Computed values

amorphous Ga-Zn oxide (Ga:Zn = 5:1), O atom (bonded to 2 Ga and 1 Zn; 2.38 Å from the defect) at an O vacancy holding one H (charge -1; as H on metal; the missing O was bonded to 2 Ga and 2 Zn; nearest metals Zn at 1.6 Å, Ga at 1.8 Å, Ga at 2.1 Å, Zn at 2.2 Å and Ga at 3.2 Å)
functional: LAK on r2SCAN geometries
remark: such values missed their lab check; a learned potential made the glass; metals trap two of the electrons
C_Q (e²qQ/h) of ¹⁷O: 5.37 MHz

In-Ga-O in the amorphous phase (In:Ga at. ratio 1:5), O atom (bonded to 3 Ga at 1.86 to 1.95 Å) (the lower in coupling of 2 such), no defects, quench #7
functional: r2SCAN with semicore states
remark: such values missed their lab check; a learned potential made the glass
C_Q (e²qQ/h) of ¹⁷O: 4.96 MHz